reaction AlH* → Al* + H* on Al/Cu-terminated θ-CuAl2(101) by optB88-vdW//rev-vdW-DF2 (remark: this method puts whole depositions too far uphill) → surface reaction energy ΔE, each adsorbate in its own cell -0.25 eV
shorted MFM stack of RuAl(110)/o-Hf₀.₅Zr₀.₅O₂(001) (Pca21)/RuAl(110), 8 cation planes thick, ordered alloy, CsCl-type RuAl strained to fit the film, abrupt single-domain model, polarization counted from cubic fluorite, with 1/2 O removed and 1/2 F added for each outermost cation at its top interface, polarized away from the top interface, at the interface that the polarization points toward by r2SCAN+rVV10 (remark: not checked against measurements; the film reconstructed here) → O(film)–Al(electrode) contacts per unit interface area 5.0 per nm², length of the shortest contact between oxygen in the film and aluminum in the electrode 1.83 Å, mean interfacial bond length between film O and electrode Al 1.91 Å, O(film)–Ru(electrode) contacts per unit interface area 5.0 per nm², length of the shortest contact between oxygen in the film and ruthenium in the electrode 2.17 Å, mean interfacial bond length between film O and electrode Ru 2.25 Å
amorphous oxide of Ga and Zn in the atomic ratio 5:1, Ga atom (bonded to 4 O; 2.42 Å from the defect) at interstitial H (charge -1; as a hydroxyl; nearest metals Ga at 2.3 Å, Ga at 2.4 Å, Ga at 2.6 Å, Zn at 2.7 Å and Ga at 3.1 Å) by LAK on r2SCAN geometries (remark: such values missed their lab check; a learned potential made the glass; metals trap two of the electrons) → ⁷¹Ga quadrupolar coupling constant C_Q 9.1 MHz
monoclinic HfO₂, complex formed by carbon substituting for oxygen and indium substituting for hafnium, charge state 0, total spin 1/2, O site with CN = 3 (avg. O–Hf 2.08 Å), point group ≈ C1 by r2SCAN on HSE06 geometries → total spin-up minus spin-down population of the C atoms 0.75 electrons, total spin-up minus spin-down population of the Hf atoms 0.05 electrons, total spin-up minus spin-down population of the In atoms 0.00 electrons, total spin-up minus spin-down population of the O atoms 0.20 electrons
GaN [P63mc], ordered alloy with Mg on 1 of 8 Ga sites, wurtzite structure, neutral Ga7MgN8 cell of symmetry P3m1, in tension along [0001], other stresses relaxed by DFT-PBEsol (remark: not checked against measurements; earlier instabilities weren't tested) → ideal tensile strength (ITS, first local maximum in true stress) 31.4 GPa, engineering tensile strain at peak stress 14 %, relative change in theoretical tensile strength σ_th vs. the pure host -6.4 %
W [Pm3̄n, no. 223], vacancy-trapped sulfur, most stable of the inequivalent W sites, vacancies equilibrated, in 1 bar of S₂, assuming no compound precipitates by r2SCAN+rVV10 on rescaled r2SCAN geometries (remark: not checked against measurements) → log₁₀ solubility of S (S/host atomic ratio) at 100 °C -23.1, log₁₀ solubility of S (S/host atomic ratio) at 400 °C -14.7, log₁₀ solubility of S (S/host atomic ratio) at 800 °C -10.7
adsorbed layer of atomic oxygen on the Si-terminated ZrSi₂(021) surface, axes c < a < b, 9.8 O atoms/nm² by rev-vdW-DF2 (remark: this method missed its lab check on pure metals) → E_ads per O atom vs. gas-phase H₂O − H₂, negative when exothermic -1.33 eV
pristine Ir(111), band of the antisymmetric N-C stretch of CH3 bonded to N (mixed with the rock of CH3 bonded to N; the lower in wavenumber of 2 such; 3 modes per cell) at the reacting site after the step Hf(NMe2)4 → Hf(NMe2)3* + NMe2*, in-plane cell area of 1.0 nm² by r2SCAN+rVV10 (remark: the product may have lower forms) → average length of the stretching bonds 1.467 Å, Cartesian harmonic force constant k coupling the two atoms along their bond 17.9 eV/Å², relative weight of the specified vibration in the band 48 %
Hf₂Si [I4/mcm, no. 140], C on Si's site near Si on Hf's site by r2SCAN + defect scattering theory (remark: not checked against measurements) → average residual resistivity per at.% over crystal directions, dilute limit 45.8 μΩ cm per at.%, Δρ_0,a/c in the dilute limit 57.4 μΩ cm per at.%, c-axis residual resistivity per atomic percent in the dilute limit 22.5 μΩ cm per at.%
polar orthorhombic (Pca21) ZrO2 with N on 3.12% of the anion sites and compensating vacancies on 1.56% of the O sites, (001) film at +2% biaxial strain, Zr32O61N2 cell, uniform polarization reversal with oxygen crossing the cation planes, through Pbcm by HSE06 on r2SCAN+rVV10 geometries → calculated E_gap (at the transition state) 3.71 eV
amorphous In-Ga-Zn oxide (In:Ga:Zn = 2:1:1), In atom (neighbours O at 2.08, 2.13, 2.32, 2.37 and 2.49 Å; H at 1.77 Å; nearest metal In at 3.27 Å; 1.77 Å from the defect) at an O vacancy with one H 2.6 Å away (charge -1; as H on metal; the missing O was bonded to 3 In; the metals nearest to the vacant site are In at 1.7 Å, In at 1.8 Å, In at 2.3 Å, In at 3.1 Å and Ga at 3.4 Å) by r2SCAN ΔSCF (remark: not checked against measurements; a learned potential made the glass; it may ionize in a larger cell; metals trap two of the electrons, and in HSE06 such forms are almost never as stable as charge +1; without the cell's charged background, about 0.2 eV higher per unit of positive charge) → In 3d binding energy relative to the average for indium in the defect-free film -0.17 eV
W((CH3)3CN)2(N(CH3)2)2 adsorbed on Si-terminated tetragonal WSi2(112) by detailed balance with unit sticking on rev-vdW-DF2 (remark: this method missed its lab check on binding energies) → log₁₀ of the desorption rate coefficient in s⁻¹ at 200 °C -8.7, log₁₀ of the desorption rate coefficient in s⁻¹ at 300 °C -3.2, log₁₀ of the desorption rate coefficient in s⁻¹ at 400 °C 0.7